Sn on B's site beside O on N's site in free-standing monolayer h-BN | HSE06 hybrid DFT (remark: such sites, shapes and spins missed their lab check) | minimum Sn–N distance for defect charge 0: 2.07 Å | Bader (QTAIM) charge of the Sn atom, q = 0: 1.26 e | minimum O–B distance for defect charge 0: 1.41 Å | Bader (QTAIM) charge of the O atom, q = 0: -1.62 e | total spin magnetisation (q = -1): 1 μ_B | minimum Sn–N distance for defect charge -1: 2.15 Å